Computed values

Q: What does LDA on r2SCAN+rVV10 geometries give for N in place of O at the 180° domain wall on (010) in polar orthorhombic (Pca21) HfO2 (with the tetragonal pattern kept and the polar layers in register, at -1% biaxial strain across the polar axis, charge -1, defect at (0.25, 0.75, 0.25) of the non-polar parent's cell, 3-fold O site, one defect per 53 Å² of wall) (remark: not checked against measurements; the wall slides freely from some places; the wall is held partway through a step, so it depends on the defects' spacing; uncorrected for its images' field, which can attract the wall)?
A: The E$_{bind}$ (defect–wall, positive when attractive) is 0.399 eV.

Task: estimate the DFT-r2SCAN result for interstitial oxygen in amorphous indium gallium zinc oxide (In:Ga:Zn = 2:1:2) (at a site where it rests at charge 0 as a peroxide ion, with O bonded to Zn at 2.10 Å, In at 2.20 Å, In at 2.21 Å, and O bonded to In at 2.28 Å, In at 2.41 Å, In at 2.51 Å) (remark: a learned potential made the glass; not checked against measurements, and a related check on crystals missed; the RPA puts such levels lower in energy; one site in one model).
Answer: (0/2-) defect level below the bottom of the conduction band 0.75 eV

Task: estimate the transition-state theory on optB88-vdW//r2SCAN+rVV10 result for the reaction SnCl4 → SnCl3* + Cl* on bare Si(100), with buckled dimers (p(2×2)) (1.18 nm² cell, gas at 10 Pa) (remark: r2SCAN+rVV10 missed its lab check on sticking probabilities; a lower, reacted state exists; an upper limit; no saddle was found).
Answer: lg(r$_{net}$ / s⁻¹) per site, competing pathways excluded, T = 150 °C 4.2, lg(r$_{net}$ / s⁻¹) per site, competing pathways excluded, T = 250 °C 4.2, lg(r$_{net}$ / s⁻¹) per site, competing pathways excluded, T = 350 °C 4.1 and lg(r$_{net}$ / s⁻¹) per site, competing pathways excluded, T = 450 °C 4.1

Q: What does r2SCAN+rVV10 give for the band of the rock of NH2 bonded to Al (3 modes per cell) at the reacting site after the step N-H* + MoO2Cl2 → N-MoO2Cl* + HCl on AlN(10-10) slab with a single H adsorbed on every top-layer N and a single NH$_2$ on every top-layer Al (simulation cell of 0.9 nm²) (remark: the product may have lower forms; less sure, as it couples to atoms that were held)?
A: The harmonic wavenumber of the lowest mode in the band is 730 1/cm and the harmonic wave number of the uppermost mode in the band is 749 1/cm.

Q: What does ωB97M-V//ωB97X-D3(BJ) give for gaseous AlH(NMe3) (name: hydrido(trimethylamine)aluminium)?
A: The Al 3p AO contribution to the ionized MO (vertical ionization) is 38 %, the Al 3s AO contribution to the ionized MO (vertical ionization) is 38 %, the H 1s AO contribution to the ionized MO (vertical ionization) is 17 % and the r.m.s. radius of the orbital that loses an electron on vertical ionisation is 1.9 Å.

Q: What does ωB97M-V with measured sublimation enthalpies and rev-vdW-DF2's formation energy of the solid give for the reaction Ti(N(CH3)2)2Cl2(g) + 3 SiH2I2(g) → TiSi2(s) + 2 CH3NCH2(g) + SiCl2(g) + 4 H2(g) + 6 I(g) (remark: this method missed its lab check)?
A: The Δ$_r$H(298 K) is 12.95 eV.

Task: estimate the RPBE on rescaled rev-vdW-DF2 geometries result for Ge in place of one Si atom 2.3 Å below the Mo/Si-terminated tetragonal MoSi2(110) surface (remark: the same calculation in rev-vdW-DF2 missed its lab check on pure metals).
Answer: Ge_Si defect formation energy with chemical potentials from solid Ge and solid Si 0.77 eV and impurity segregation energy, E(this site) − E(same site type 4.5 Å deep) 0.06 eV

Q: What does DFT-r2SCAN give for interstitial P in zinc-blende AlAs in F-43m?
A: The P–Al nearest-neighbour bond length for charge 0 is 2.27 Å and the P–Al nearest-neighbour bond length for charge -1 is 2.22 Å.

Task: estimate the PBE0-D3(BJ)//ωB97X-D3(BJ) result for the gas-phase dissociative electron attachment e⁻ + AlH(NMe2)2 → AlH(NMe2) + NMe2⁻ (remark: not checked against measurements).
Answer: reaction threshold energy from thermochemistry at 0 K 3.28 eV

Q: What does r2SCAN ΔSCF on HSE06 geometries give for a Ge atom (bonded to 3 Si at 2.36 to 2.40 Å and 1 Ge at 2.42 Å; 5.9 Å into the Si0.75Ge0.25 from the Si0.75Ge0.25/SiO2 interface at the channel's upper face) in a stack of HfO$_2$/SiO$_2$ bilayer on (001)-oriented Si$_{0.75}$Ge$_{0.25}$ epitaxially strained to the Si lattice (remark: atoms' shifts narrowly missed their lab check; one small model of the interface; the alloy is an ordered stand-in)?
A: The Ge 2p core-level shift with respect to the mean binding energy in the Si$_{0.75}$Ge$_{0.25}$ interior is 0.00 eV.

Q: What does r2SCAN+rVV10 give for Ga-substituted m-phase Hf$_{0.5}$Zr$_{0.5}$O$_2$ (P21/c) with a Ga cation fraction of 6.25% and a compensating O-vacancy fraction of 1.56% (lattice-matched to the polar phase's (001) plane under -3% biaxial strain, own minimum-energy orientation, cation disorder from a single Hf$_{15}$Zr$_{15}$Ga$_2$O$_{63}$ SQS)?
A: The mass density ρ is 8.125 g/cm3 and the effective frequency of the polar phonons is 364 1/cm.

Task: estimate the HSE06-D3//r2SCAN+rVV10 result for ZrCl$_4$ on F-terminated wurtzite ZnO(10-10), 11.9 F per nm² (coverage 0.75 per nm², reacted: split into ZrF2Cl3 (with F2 from the surface, on O and Zn) and Cl (on Zn), 1 Zr-Cl bond opened) (remark: not checked against measurements; the surface is metastable, as it has a lower form; other products may be lower).
Answer: energy of reactive adsorption from the gas phase, negative for exothermic adsorption -2.56 eV

Q: What does DFT-PBEsol give for Y-substituted wurtzite AlN (16.7% cation-site substitution) (no applied stress, one SQS realization with cell contents Al$_{40}$Y$_8$N$_{48}$, uniformly poled (one domain)) (remark: not checked against measurements)?
A: The 33 component of the piezoelectric stress tensor e is 1.91 C/m2, the 31 component of the piezoelectric stress tensor e is -0.77 C/m2, the 15 component of the piezoelectric stress tensor e is -0.41 C/m2 and the effective thin-film piezoelectric coefficient e$_{31}$,f is -1.62 C/m2.

Q: What does ωB97X-D3(BJ) give for the gas-phase reaction Si(CH3)2(N(CH3)2)2 + HOSiH2OSiH2OH → Si(CH3)2(N(CH3)2)(OSiH2OSiH2OH) + HN(CH3)2 (second reactant: a molecular model of a pair of neighbouring silanols; surface modeled: silica)?
A: The newly formed Si–O bond distance in product 1 is 1.64 Å, the Mayer bond index for the Si-O bond formed in the first product is 1.11, the Hirshfeld charge of the reaction-site Si atom in the first product is 0.48 e, the H–N internuclear separation for the new bond in the second-listed product is 1.01 Å and the H–N Mayer bond order in the second product (new bond) is 0.98.

Task: estimate the PBE0-D3(BJ) result for the gas-phase reaction Ge(dmap)2 + H2O → Ge(OH)(dmap) + Hdmap (dmap: 1-dimethylamino-2-propoxo) (remark: not checked against measurements; the barrier from the reactants' complex may be much higher).
Answer: single-step enthalpy barrier at 298 K from separated reactants 46.1 kJ/mol and ΔS^‡ of the elementary step at 298 K and 1 bar, vs. separated reactants -149 J/(mol K)

Task: estimate the r2SCAN+rVV10//rev-vdW-DF2 result for Ru(cyclo[C(CH2CH2)CHCHCHCH])(EtCp) adsorbed on Ru(10-11) (remark: the same calculation in rev-vdW-DF2 missed its lab check; some starts fell apart, so it may be short-lived).
Answer: reaction energy of formation from solid ruthenium, gaseous CH$_4$ and gaseous H$_2$ 11.83 eV

Q: What does optB88-vdW//rev-vdW-DF2 give for the reaction NbH(Cp)* → Nb(Cp)* + H* on Si-terminated NbSi2(10-12) (remark: this method puts whole depositions too far uphill)?
A: The reaction energy at infinite separation of the adsorbed species is -0.03 eV.

Q: What does B2GP-PLYP-D3(BJ)//ωB97X-D3(BJ) give for the gas-phase dissociative ionization e⁻ + SiF(NMe2)3 → Si(NMe2)3 + F⁺ + 2 e⁻ (remark: not checked against measurements)?
A: The reaction threshold energy from thermochemistry at 0 K is 24.33 eV.

Q: What does LAK on r2SCAN geometries give for an In atom (bonded to 5 O; 3.93 Å from the defect) at interstitial H (charge -1; as a hydroxyl; nearest metals Ga at 2.4 Å, Zn at 2.7 Å, In at 2.7 Å, Ga at 2.9 Å and Ga at 3.0 Å) in amorphous form of InGaZnO$_4$ (remark: such values missed their lab check, which had only other elements; a learned potential made the glass; metals trap two of the electrons, and in HSE06 such forms are almost never as stable as charge +1; includes a lasting rearrangement of the glass)?
A: The ¹¹⁵In NQCC (C_Q) is 108 MHz.

Task: estimate the r2SCAN + one-dimensional multiphonon theory with HSE06 coupling result for the vacancy–Ge complex ($\mathrm{V_{N}}$–$\mathrm{Ge_{Si}}$) in β-silicon nitride in P6$_3$/m (3-fold Si-coordinated N site, mean distance 1.74 Å, total magnetic moment 1 μB for q = -2 and 0 μB for q = -3, metastable configuration for q = -2) (remark: it has rearranged away from the named sites; other routes probably dominate; the repulsion is overstated; such values missed their lab check badly, and real capture can be far faster).
Answer: electron capture cross-section σ$_n$ at 300 K via direct multiphonon emission, defect charge q = -2 before capture 4.1e-23 cm²

Task: estimate the B2GP-PLYP-D3(BJ)//ωB97X-D3(BJ) result for the gas-phase dissociative electron attachment e⁻ + MoCp2Br → MoCp2 + Br⁻ (remark: not checked against measurements).
Answer: reaction threshold energy from thermochemistry at 0 K -0.08 eV

Q: What does scalar-relativistic r2SCAN give for a neutral F atom interacting with a neutral Rb atom in vacuum (vs. E$_{cm}$, classical scattering on the repulsive part of V(r), lowest state found) (remark: not checked against measurements)?
A: The momentum transfer cross-section σ$_{mt}$ at a collision energy of 100 eV is 2.76 Å², the momentum transfer cross-section σ$_{mt}$ at a collision energy of 300 eV is 1.66 Å², the momentum transfer cross-section σ$_{mt}$ at a collision energy of 1000 eV is 0.811 Å² and the momentum transfer cross-section σ$_{mt}$ at a collision energy of 3000 eV is 0.363 Å².

Q: What does r2SCAN molecular dynamics give for the recoil ejection of Cl from the surface of initially clean Cu(100) with 1.0 Cl atoms added per nm² (1.01 nm² slab at 0 K, outermost Cl launched along the outward normal, 4 bonds to substrate Cu) (remark: this method missed its lab check on differences between elements' cohesive energies; the fragment may still share charge with the slab where its flight was stopped)?
A: The minimum recoil kinetic energy needed to escape the surface is 3.67 eV and the E$_{th}$(recoil)/E$_{removal}$(frozen atoms) is 1.02.

Q: What does optB88-vdW//rev-vdW-DF2 give for the reaction Ti(N(CH3)2)4* → Ti(N(CH3)2)3* + N(CH3)2* on Al-terminated γ-TiAl(110) (remark: this method puts whole depositions too far uphill)?
A: The reaction energy at infinite separation of the adsorbed species is -1.21 eV.

Task: estimate the B2GP-PLYP-D3(BJ)//ωB97X-D3(BJ) result for Cl-atom loss on electron ionization of gaseous SiFCl$_2$I (products: SiFClI⁺ + Cl + 2 e⁻) (remark: not checked against measurements).
Answer: reaction threshold energy from thermochemistry at 0 K 12.37 eV

Q: What does DD-PBE0 give for interstitial oxygen in amorphous indium gallium zinc oxide (In:Ga:Zn = 3:1:2) (site whose q = 0 optimized structure is a peroxide, cation distances 2.12 and 2.20 Å (both In) for one O, 2.03 Å (Zn), 2.19 Å (In) and 2.27 Å (In) for the other) (remark: a learned potential made the glass; not checked against measurements, and a related check on crystals missed; a single hole may be bound too weakly; one site in one model)?
A: The effective correlation energy U is -0.17 eV.

Q: What does harmonic transition-state theory on rev-vdW-DF2 give for the surface reaction O$_2$* → 2 O* over the Si-terminated (110) plane of Mo$_3$Si (remark: this method missed its lab check on barriers; a lower minimum than the products' lies just after the saddle; it probably has a faster way to split)?
A: The lg(k$_{rev}$/s⁻¹) at 300 °C, site-normalised, unit coverages is -18.6.

Q: What does ωB97M-V//ωB97X-D3(BJ) give for gaseous Zr(CH2Ph)Cl2 (name: (benzyl)dichlorozirconium) (remark: not checked against measurements)?
A: The EA (adiabatic, to the rearranged anion) is 1.82 eV.

Task: estimate the HSE06 on r2SCAN geometries result for a Ga atom (bonded to 4 O; 2.52 Å from the defect) at interstitial H (charge -1; as a hydroxyl; nearest metals Ga at 2.5 Å, In at 2.6 Å, Ga at 2.7 Å, Ga at 3.0 Å and Ga at 3.1 Å) in amorphous In-Ga oxide (In:Ga = 1:5) (remark: such values missed their lab check; a learned potential made the glass; metals trap two of the electrons, and in HSE06 such forms are almost never as stable as charge +1).
Answer: ⁷¹Ga quadrupole coupling C_Q (eQV_zz/h) -23.0 MHz

Task: estimate the HSE06 ΔSCF on r2SCAN geometries result for the O atom (of those within 4 Å) whose 1s level changes most at an O vacancy holding one H (charge -1; with two electrons trapped on metals) in amorphous In-Ga-Zn oxide (In:Ga:Zn = 2:1:1) (remark: not checked against measurements; a learned potential made the glass; without the cell's charged background, about 0.2 eV higher per unit of positive charge; most sites may ionize in a larger cell; some sites aren't minima in HSE06; some sites include a lasting rearrangement of the glass; most sites are probably less stable than at charge +1).
Answer: O 1s core-level shift (CLS) averaged over 17 sites and referenced to the mean O binding energy in the defect-free film -0.15 eV, shift in O 1s core-electron binding energy (ΔCEBE) from the O average of the film without defects, minimum of 17 sites -1.02 eV, shift in O 1s core-electron binding energy (ΔCEBE) from the O average of the film without defects, maximum of 17 sites 0.64 eV, average O 1s binding energy of the 4 sites bonded to 2 In and 1 Ga minus the average for O in the defect-free film 0.12 eV and O 1s core-level shift (CLS) averaged over the 3 sites with 3 In as bonded neighbours and referenced to the mean O binding energy in the defect-free film -0.81 eV

Task: estimate the ωB97M(2)//PBE0-D3(BJ) result for the gas-phase reaction AlEt3 + HF → AlEt2F + C2H6 (remark: not checked against measurements; the reactants first form a complex; the barrier from the reactants' complex may be much higher).
Answer: single-step enthalpy barrier at 298 K from separated reactants -23.4 kJ/mol

Q: What does DFT-r2SCAN give for an O atom (bonded to 3 Ga; 2.89 Å from the defect) (the higher in shift of 2 such) at an O vacancy (charge 0; the missing O was bonded to 4 Ga; nearest metals Ga at 1.4 Å, Ga at 2.0 Å, Ga at 2.1 Å, Ga at 2.2 Å and Ga at 3.4 Å) in amorphous form of Ga$_2$O$_3$ (remark: not checked against measurements; a learned potential made the glass; with the core hole its sign may differ)?
A: The O 1s XPS binding energy shift (initial-state approximation) referenced to the mean of all O sites in the defect-free film is -0.07 eV and the O 1s binding energy shift in the initial-state approximation, relative to the same atom without the defect is -0.37 eV.